DFT results

rev-vdW-DF2 run on Si2Cl6 adsorbed on Si-terminated PtSi(011) (axes b < a < c) with 15.8 Si per nm² adsorbed beforehand, supercell area of 1.58 nm² (remark: the search may have missed a lower arrangement of the layer) finished: longest Cl-Si bond length within the adsorbate = 2.06 Å, Si-Si bond length within the adsorbate = 2.37 Å